Computed values

Li₅B₆C₆ (P3̄1m), spin-orbit: if heavy by phonons alone in r2SCAN, at 300 K => phonon-limited resistivity at 300 K 24.09 μΩ cm, mean free path of electrons at 300 K in r2SCAN, with any correction for spin-orbit coupling 9.4 nm
LiMgCuGa (F-43m), spin-orbit: if heavy by phonons alone in r2SCAN, at 300 K => phonon-limited resistivity at 300 K 5.82 μΩ cm, mean free path of electrons at 300 K in r2SCAN, with any correction for spin-orbit coupling 18.8 nm